| crystal | space group | system | theory | remark | result |
|---|---|---|---|---|---|
| L12 MnPt3 | - | - | r2SCAN+rVV10 | doubtful | spin polarization ratio near the Fermi energy 13.22 % |
| HfKLaO6Zr | Cm, #8 | - | GGA-PBEsol | - | V/N 18.6 Å3/atom |
| La4Ti3O12 | R-3 | Mn substituting for Ti (site 2 of 2), 1 in 6 | PBEsol+DMFT | - | maximum long-time d-shell magnetic moment in the paramagnetic phase 2.933 μ_B; maximum equal-time d-shell moment 3.142 μ_B |
| In7MgSr2 | P-4m2, #115 | - | r2SCAN+D3(BJ)-ATM+SOC | - | N(E) within ~0.4 eV of EF 0.266 states/eV per atom |
| CuNNa2 | P4/mmm, #123 | - | MACE-MPA-0 (machine-learned potential) | doubtful: the cell and its end members may not have kept one structure | enthalpy of mixing ΔH_mix from the Pm-3m end members Cu3N and Na3N -231.7 meV/atom |
| AgAuCuIn(11-20) | P3m1, #156 | 7.5 Å film | SOGGA | - | work function φ 4.31 eV |
| hexagonal TeZn | P6_3mc, #186 | Fe_Zn defect, 25% Fe | WC | doubtful: the moment doesn't fit the electron count, so bands are partly filled on this k-mesh | net spin magnetisation per cell 3.643 μ_B; largest atomic spin magnetic moment 3.138 μ_B |
| CdNa2O4Sn | P2/m, #10 | neutral Na_Sn defect, 32-atom cell | r²SCAN | - | net spin magnetisation per cell 3 μ_B; largest atomic spin magnetic moment 0.469 μ_B |
| ordered ZnSe0.25Te0.75 | P3m1, #156 | neutral Te_Se defect, 32-atom cell, from the pure elements | HSE | doubtful: it includes the strain energy of another functional's geometry | energy of formation 0.43 eV |
| Pb5SnTe6 | P2/m | neutral Pb-on-Te antisite (site 4 of 4), 24-atom cell, from the pure elements | GGA-PBEsol | - | energy of formation 2.05 eV |
| TbNiAl2 | Cmcm | - | PET-OMat-S (machine-learned potential) | - | V/N 17.9 Å3/atom |
| Ga4La2Ni3Pd | P-4m2, #115 | neutral Ni_La defect, 30-atom cell, from the pure elements | HSE | doubtful: it includes the strain energy of another functional's geometry | energy of formation 3.53 eV |